First-principles data

Formula	Symmetry	Functional	Result	expt.
La2TbAg	P4/mmm	PBEsol	D_calc 7.783 g/cm³; mean nearest-neighbor separation 3.301 Å; a 3.715 Å; lattice parameter c 8.418 Å; shortest distance between silver and a neighbouring atom 3.231 Å	-
GeSnC	Imma, orthorhombic	r2SCAN	D_calc 5.552 g/cm³; mean nearest-neighbor separation 2.039 Å	-
FeCr₂N	P6₃/mmc, hexagonal	PBEsol	D_calc 7.659 g/cm³; mean nearest-neighbor separation 2.075 Å; a 2.612 Å; lattice parameter c 12.76 Å; mean distance d_avg of the 3 nearest atoms from the Cr site 1.941 Å	-
Rb₂CsAsO₄	I4̄2m, tetragonal	HSE06	D_calc 4.096 g/cm³; mean nearest-neighbor separation 2.170 Å; a 6.733 Å; lattice parameter c 7.918 Å; mean distance d_avg of the 4 nearest atoms from the Rb site 2.765 Å	-
CaNi3SiGe3O12	R-3	HSE06	D_calc 5.919 g/cm³; mean nearest-neighbor separation 1.902 Å; a 10.12 Å; lattice parameter c 6.208 Å; mean distance d_avg of the 4 nearest atoms from the Ni site 1.996 Å	-
Ga₂Pd₂U	I4/mmm, tetragonal	PBEsol	D_calc 11.20 g/cm³; mean nearest-neighbor separation 2.608 Å; a 4.003 Å; lattice parameter c 10.93 Å; mean distance d_avg of the 5 nearest atoms from the Ga site 2.493 Å	-
SnInAg	C2/m, monoclinic	PBEsol	D_calc 7.847 g/cm³; mean nearest-neighbor separation 2.817 Å; a 7.852 Å; lattice parameter b 4.520 Å; lattice parameter c 8.531 Å; lattice parameter β (conventional cell) 107.3 deg	-
CdCu₂GeS₂Te₂	Ama2, orthorhombic	r2SCAN	D_calc 5.453 g/cm³; mean nearest-neighbor separation 2.420 Å; a 8.031 Å; lattice parameter b 8.315 Å; lattice parameter c 11.52 Å	-
SnPbS₂	P4/mmm, tetragonal	r2SCAN	D_calc 6.312 g/cm³; mean nearest-neighbor separation 2.949 Å; a 4.171 Å; lattice parameter c 5.899 Å; mean distance d_avg of the 6 nearest atoms from the Sn site 2.949 Å	SnPbS2 (teallite, Pnma): density = 6.36 g/cm³
AgTe₂O₅	C2/c, monoclinic	r2SCAN+D3(BJ)	D_calc 6.173 g/cm³; mean nearest-neighbor separation 1.921 Å; a 12.55 Å; lattice parameter b 5.338 Å; lattice parameter c 7.811 Å; lattice parameter β (conventional cell) 114.4 deg	-
Cu₄Pd₂Co	R3m, rhombohedral	PBEsol	D_calc 10.13 g/cm³; mean nearest-neighbor separation 2.545 Å; a 2.614 Å; lattice parameter c 43.72 Å; mean distance d_avg of the 12 nearest atoms from the Cu site 2.584 Å	-
Pd₄Ti₂HfSb₄	Ama2, orthorhombic	HSE06	D_calc 8.402 g/cm³; mean nearest-neighbor separation 2.623 Å; a 8.770 Å; lattice parameter b 8.767 Å; lattice parameter c 12.21 Å; mean distance d_avg of the 7 nearest atoms from the Pd site 2.658 Å	-
Sn₆AgCu₂	C2/m, monoclinic	r2SCAN	D_calc 7.683 g/cm³; mean nearest-neighbor separation 2.760 Å; a 12.90 Å; lattice parameter b 4.229 Å; lattice parameter c 9.271 Å; lattice parameter β (conventional cell) 126.0 deg	-
TiGeSe	P4/nmm, tetragonal	r2SCAN	D_calc 6.461 g/cm³; mean nearest-neighbor separation 2.652 Å; a 3.601 Å; lattice parameter c 7.906 Å; mean distance d_avg of the 9 nearest atoms from the Ti site 2.739 Å	-
Sc₂LuAl₃O₉	P3m1, trigonal	HSE06	D_calc 4.581 g/cm³; mean nearest-neighbor separation 1.905 Å; a 3.171 Å; lattice parameter c 20.39 Å; mean distance d_avg of the 7 nearest atoms from the Al site 2.343 Å	-
Al₂In₆O	Fm3̄m, cubic	PBEsol	D_calc 6.308 g/cm³; mean nearest-neighbor separation 2.552 Å; a 9.280 Å; avg. 1NN shell distance (In site) 2.344 Å	-
TaAlBa₂O₆	Fm3̄m, cubic	HSE06	D_calc 7.633 g/cm³; mean nearest-neighbor separation 2.145 Å; a 7.955 Å; mean distance d_avg of the 6 nearest atoms from the Al site 1.974 Å	-
W5Ir	Cmmm	PBEsol	D_calc 19.87 g/cm³; mean nearest-neighbor separation 2.699 Å; a 4.371 Å; lattice parameter b 13.16 Å; lattice parameter c 3.230 Å; mean distance d_avg of the 8 nearest atoms from the Ir site 2.734 Å	-
Fe₃MnS₄	P4̄2m, tetragonal	PBEsol	D_calc 4.537 g/cm³; mean nearest-neighbor separation 2.142 Å; a 5.062 Å; lattice parameter c 5.009 Å; mean distance d_avg of the 4 nearest atoms from the S site 2.156 Å	-
Sn₂CdMgSb₄	I4̄, tetragonal	r2SCAN	D_calc 5.126 g/cm³; mean nearest-neighbor separation 2.826 Å; a 6.565 Å; lattice parameter c 38.84 Å; mean distance d_avg of the 4 nearest atoms from the Cd site 2.828 Å	-
ZnPb₂SSe₂	I4mm, tetragonal	r2SCAN	D_calc 7.200 g/cm³; mean nearest-neighbor separation 2.586 Å; a 4.222 Å; lattice parameter c 17.33 Å; mean distance d_avg of the 6 nearest atoms from the Zn site 2.796 Å	-
RuS₄	C2/c, monoclinic	r2SCAN+D3(BJ)	D_calc 3.474 g/cm³; mean nearest-neighbor separation 2.068 Å; a 10.74 Å; lattice parameter b 5.225 Å; lattice parameter c 7.949 Å; lattice parameter β (conventional cell) 100.6 deg	-
CoWTaTi	F4̄3m, cubic	r2SCAN	D_calc 13.10 g/cm³; mean nearest-neighbor separation 2.688 Å; a 6.207 Å; mean distance d_avg of the 8 nearest atoms from the W site 2.688 Å	-
MoWIr4Cd2	P4/mmm	r2SCAN	D_calc 16.73 g/cm³; mean nearest-neighbor separation 2.729 Å; a 4.038 Å; lattice parameter c 7.751 Å; mean distance d_avg of the 12 nearest atoms from the Cd site 2.896 Å	-